At the PBEsol level, Zr5Ge3N (P6_3/mcm, hexagonal) shows a C33 of 274.5 GPa, a C44 of 94.55 GPa and a Poisson's ratio νH in the Hill approximation of 0.229.
According to PBEsol, VCu3SSe3 (R3m, rhombohedral) has a C33 of 68.70 GPa, a C44 of 28.74 GPa, a Poisson's ratio νH in the Hill approximation of 0.259, a polycrystalline longitudinal sound velocity of 3.845 km s⁻¹, an isotropic aggregate VS of 2.193 km s⁻¹ and a Debye temperature derived from elastic moduli of 265.8 K.
At the PBEsol level, Ta2NiAl3 (P63/mmc) shows a C33 of 363.8 GPa, a C44 of 122.0 GPa, a Poisson's ratio νH in the Hill approximation of 0.218, a polycrystalline longitudinal sound velocity of 6.009 km s⁻¹, an isotropic aggregate VS of 3.607 km s⁻¹ and a Debye temperature derived from elastic moduli of 487.5 K.
At the PBEsol level, TiNi3Zn2 intermetallic (P-3m1, trigonal) shows a C33 of 331.0 GPa, a C44 of 37.43 GPa and a Poisson's ratio νH in the Hill approximation of 0.397.
According to PBEsol, scandium rhodium silver boride (Sc2Rh4Ag2B) (I4/mmm, tetragonal) has a C33 of 264.7 GPa, a C44 of 61.55 GPa, a Poisson's ratio νH in the Hill approximation of 0.329, a polycrystalline longitudinal sound velocity of 5.421 km s⁻¹, an isotropic aggregate VS of 2.739 km s⁻¹ and a Debye temperature derived from elastic moduli of 374.5 K.
According to PBEsol, barium iridium silicide (BaIr4Si4) (I4/m, tetragonal) has a C33 of 256.5 GPa, a C44 of 68.80 GPa, a Poisson's ratio νH in the Hill approximation of 0.344, a polycrystalline longitudinal sound velocity of 4.855 km s⁻¹, an isotropic aggregate VS of 2.367 km s⁻¹ and a Debye temperature derived from elastic moduli of 305.5 K.
According to PBEsol, IrRhPd intermetallic (P-3m1, trigonal) has a C33 of 491.4 GPa, a C44 of 102.7 GPa, a Poisson's ratio νH in the Hill approximation of 0.295, a polycrystalline longitudinal sound velocity of 5.415 km s⁻¹, an isotropic aggregate VS of 2.917 km s⁻¹ and a Debye temperature derived from elastic moduli of 402.1 K.
According to HSE06, scandium titanium nitride (Sc3Ti5N8) (R-3m, rhombohedral) has a C33 of 547.5 GPa, a C44 of 202.6 GPa and a Poisson's ratio νH in the Hill approximation of 0.204.
According to PBEsol, ordered LaIn0.25Ga0.75 (R-3m, rhombohedral) has a C33 of 116.9 GPa, a C44 of 24.11 GPa, a Poisson's ratio νH in the Hill approximation of 0.302, a polycrystalline longitudinal sound velocity of 3.665 km s⁻¹, an isotropic aggregate VS of 1.952 km s⁻¹ and a Debye temperature derived from elastic moduli of 217.6 K.
At the HISS level, barium strontium gallium oxide (Ba2SrGaO) (P4/mmm, tetragonal) shows a C33 of 75.48 GPa, a C44 of 28.06 GPa, a Poisson's ratio νH in the Hill approximation of 0.237, a polycrystalline longitudinal sound velocity of 3.752 km s⁻¹, an isotropic aggregate VS of 2.203 km s⁻¹ and a Debye temperature derived from elastic moduli of 232.9 K.
According to PBEsol, HfTiPd4Al2 intermetallic (P-6m2, hexagonal) has a C33 of 275.8 GPa, a C44 of 32.08 GPa, a Poisson's ratio νH in the Hill approximation of 0.363, a polycrystalline longitudinal sound velocity of 5.056 km s⁻¹, an isotropic aggregate VS of 2.344 km s⁻¹ and a Debye temperature derived from elastic moduli of 311.6 K.
At the HSE06 level, Hf6GaBi2 intermetallic (P-62m, hexagonal) shows a C33 of 158.9 GPa, a C44 of 66.46 GPa, a Poisson's ratio νH in the Hill approximation of 0.274, a polycrystalline longitudinal sound velocity of 3.875 km s⁻¹, an isotropic aggregate VS of 2.161 km s⁻¹ and a Debye temperature derived from elastic moduli of 255.5 K.
According to PBEsol, titanium cobalt germanide (Ti2Co3Ge) (P6_3/mmc, hexagonal) has a C33 of 381.1 GPa, a C44 of 39.17 GPa, a Poisson's ratio νH in the Hill approximation of 0.335, a polycrystalline longitudinal sound velocity of 6.404 km s⁻¹, an isotropic aggregate VS of 3.190 km s⁻¹ and a Debye temperature derived from elastic moduli of 461.6 K.
At the PBEsol level, IrNiCu4 intermetallic (P4/mmm, tetragonal) shows a C33 of 219.6 GPa, a C44 of 118.2 GPa, a Poisson's ratio νH in the Hill approximation of 0.346, a polycrystalline longitudinal sound velocity of 5.014 km s⁻¹, an isotropic aggregate VS of 2.432 km s⁻¹ and a Debye temperature derived from elastic moduli of 358.2 K.
According to PBEsol, Hf5Zn intermetallic (P4/mmm, tetragonal) has a C33 of 139.2 GPa, a C44 of 78.52 GPa, a Poisson's ratio νH in the Hill approximation of 0.302, a polycrystalline longitudinal sound velocity of 3.691 km s⁻¹, an isotropic aggregate VS of 1.964 km s⁻¹ and a Debye temperature derived from elastic moduli of 239.6 K.
At the HSE06 level, ScRh2Sn intermetallic (P4/mmm, tetragonal) shows a C33 of 223.0 GPa, a C44 of 59.08 GPa, a Poisson's ratio νH in the Hill approximation of 0.341, a polycrystalline longitudinal sound velocity of 5.180 km s⁻¹, an isotropic aggregate VS of 2.543 km s⁻¹ and a Debye temperature derived from elastic moduli of 334.9 K.
According to PBEsol, SnNi6TeSe (I4mm, tetragonal) has a C33 of 192.4 GPa, a C44 of 61.92 GPa, a Poisson's ratio νH in the Hill approximation of 0.323, a polycrystalline longitudinal sound velocity of 4.890 km s⁻¹, an isotropic aggregate VS of 2.501 km s⁻¹ and a Debye temperature derived from elastic moduli of 345.5 K.
At the PBEsol level, IrPd2Sn4 intermetallic (R-3m, rhombohedral) shows a C33 of 191.9 GPa, a C44 of 51.67 GPa, a Poisson's ratio νH in the Hill approximation of 0.352, a polycrystalline longitudinal sound velocity of 4.081 km s⁻¹, an isotropic aggregate VS of 1.948 km s⁻¹ and a Debye temperature derived from elastic moduli of 237.8 K.
At the PBEsol level, Ca4Pt3 (R-3m) shows a C33 of 91.82 GPa, a C44 of 30.03 GPa, a Poisson's ratio νH in the Hill approximation of 0.305, a polycrystalline longitudinal sound velocity of 3.558 km s⁻¹, an isotropic aggregate VS of 1.885 km s⁻¹ and a Debye temperature derived from elastic moduli of 220.3 K.
According to r²SCAN, calcium gold antimonide (CaAuSb) (P6_3mc, hexagonal) has a C33 of 42.31 GPa, a C44 of 26.58 GPa, a Poisson's ratio νH in the Hill approximation of 0.257, a polycrystalline longitudinal sound velocity of 3.362 km s⁻¹, an isotropic aggregate VS of 1.923 km s⁻¹ and a Debye temperature derived from elastic moduli of 216.8 K.
According to PBEsol, Y2Ni3Cu intermetallic (P6_3/mmc, hexagonal) has a C33 of 198.2 GPa, a C44 of 39.30 GPa, a Poisson's ratio νH in the Hill approximation of 0.326, a polycrystalline longitudinal sound velocity of 4.971 km s⁻¹, an isotropic aggregate VS of 2.525 km s⁻¹ and a Debye temperature derived from elastic moduli of 340.9 K.
According to PBEsol, Zn2Cd3SSe4 (R3m, rhombohedral) has a C33 of 101.8 GPa, a C44 of 16.57 GPa, a Poisson's ratio νH in the Hill approximation of 0.348, a polycrystalline longitudinal sound velocity of 3.938 km s⁻¹, an isotropic aggregate VS of 1.902 km s⁻¹ and a Debye temperature derived from elastic moduli of 217.4 K.
According to PBEsol, Ru2PtGa3 (P4/mmm) has a C33 of 337.4 GPa, a C44 of 76.77 GPa, a Poisson's ratio νH in the Hill approximation of 0.338, a polycrystalline longitudinal sound velocity of 5.116 km s⁻¹, an isotropic aggregate VS of 2.530 km s⁻¹ and a Debye temperature derived from elastic moduli of 353.2 K.
According to r2SCAN+rVV10, RhTeBr (R3m, rhombohedral) has a C33 of 33.66 GPa, a C44 of 9.06 GPa and a Poisson's ratio νH in the Hill approximation of 0.283.
According to PBEsol, scandium nickel gallium germanide (Sc3NiGa3Ge2) (P-62m, hexagonal) has a C33 of 190.3 GPa, a C44 of 85.78 GPa, a Poisson's ratio νH in the Hill approximation of 0.265, a polycrystalline longitudinal sound velocity of 5.376 km s⁻¹, an isotropic aggregate VS of 3.039 km s⁻¹ and a Debye temperature derived from elastic moduli of 396.0 K.
According to HSE06, gold indium antimonide (Au2In3Sb) (P-4m2, tetragonal) has a C33 of 94.66 GPa, a C44 of 16.36 GPa and a Poisson's ratio νH in the Hill approximation of 0.383.
At the PBEsol level, SrMgAgSn2 intermetallic (I-4m2, tetragonal) shows a C33 of 96.22 GPa, a C44 of 25.77 GPa, a Poisson's ratio νH in the Hill approximation of 0.286, a polycrystalline longitudinal sound velocity of 3.760 km s⁻¹, an isotropic aggregate VS of 2.059 km s⁻¹ and a Debye temperature derived from elastic moduli of 231.5 K.
According to HSE06, yttrium scandium indium carbide (YSc2InC) (P4/mmm, tetragonal) has a C33 of 219.9 GPa, a C44 of 75.75 GPa, a Poisson's ratio νH in the Hill approximation of 0.166, a polycrystalline longitudinal sound velocity of 6.475 km s⁻¹, an isotropic aggregate VS of 4.098 km s⁻¹ and a Debye temperature derived from elastic moduli of 491.4 K.
At the PBEsol level, TaW2Mo2Si10 (I4/mmm) shows a C33 of 520.1 GPa, a C44 of 207.2 GPa and a Poisson's ratio νH in the Hill approximation of 0.174.
According to PBEsol, Ta2PdAl3 (P63/mmc) has a C33 of 351.6 GPa, a C44 of 107.9 GPa, a Poisson's ratio νH in the Hill approximation of 0.243, a polycrystalline longitudinal sound velocity of 5.726 km s⁻¹, an isotropic aggregate VS of 3.335 km s⁻¹ and a Debye temperature derived from elastic moduli of 444.4 K.
According to PBEsol, ordered ZnSe0.75Te0.25 (I-42m, tetragonal) has a C33 of 84.50 GPa, a C44 of 37.68 GPa, a Poisson's ratio νH in the Hill approximation of 0.306, a polycrystalline longitudinal sound velocity of 4.228 km s⁻¹, an isotropic aggregate VS of 2.237 km s⁻¹ and a Debye temperature derived from elastic moduli of 259.6 K.
At the r²SCAN level, Hf4ZrCo5 (P4/mmm) (remark: doubtful) shows a C33 of 264.6 GPa, a C44 of 77.50 GPa, a highest spin magnetic moment among all atomic sites of 1.443 Bohr magnetons, a Poisson's ratio νH in the Hill approximation of 0.269, a polycrystalline longitudinal sound velocity of 4.718 km s⁻¹ and an isotropic aggregate VS of 2.652 km s⁻¹.